GaMn3Hf2 (R-3m), (0001) in-plane biaxial strain of +0.5%; hybrid DFT (HSE06); min. optical phonon freq. at Γ (imag. as negative) 115.4 cm-1
Ni2Nb (P6/mmm); DFT (r2SCAN) (remark: doubtful); min. optical phonon freq. at Γ (imag. as negative) -25.36 cm-1
Be4MgS2Se3 (Imm2); DFT (r2SCAN); min. optical phonon freq. at Γ (imag. as negative) 65.81 cm-1; one-third of the trace of the high-frequency dielectric tensor 5.106; directionally averaged long-wavelength refractive index 2.260
CuY2Mg (P4mm); DFT (PBEsol); min. optical phonon freq. at Γ (imag. as negative) 86.16 cm-1
ordered In1.5Ga0.5NAs (Cm); PET-MAD-S 1.6+D3(BJ) (machine-learned potential); min. optical phonon freq. at Γ (imag. as negative) 54.01 cm-1
Cd2BeSe3 (P3m1); DFT (r2SCAN); min. optical phonon freq. at Γ (imag. as negative) 22.66 cm-1; one-third of the trace of the high-frequency dielectric tensor 6.248; directionally averaged long-wavelength refractive index 2.500
Ta2HfC2 (Immm); HSEsol; min. optical phonon freq. at Γ (imag. as negative) 125.3 cm-1
AgAuCa2 (P4/mmm); DFT (PBEsol); min. optical phonon freq. at Γ (imag. as negative) 30.73 cm-1; phonon-limited basal-plane resistivity at 300 K 10.61 μΩ·cm; phonon-limited resistivity along the c axis at 300 K 10.72 μΩ·cm; dimensionless electron–phonon coupling λ_el-ph 0.346; mean free path l_e of conduction electrons at 300 K 9.268 nm
VWGeSi3 (Amm2); DFT (PBEsol); min. optical phonon freq. at Γ (imag. as negative) 145.7 cm-1; dimensionless electron–phonon coupling λ_el-ph 0.183; mean free path l_e of conduction electrons at 300 K 11.85 nm
cinnabar (HgS) (P3221), +3% biaxial strain in the (0001) plane; r²SCAN+D3(BJ); min. optical phonon freq. at Γ (imag. as negative) 37.48 cm-1
BaPdO3 (C2/m); MACE-MPA-0 (machine-learned potential); min. optical phonon freq. at Γ (imag. as negative) 46.46 cm-1
ordered Ta0.5Nb0.5CuSi2 (P4mm); PET-OMAD-S (machine-learned potential); min. optical phonon freq. at Γ (imag. as negative) 113.4 cm-1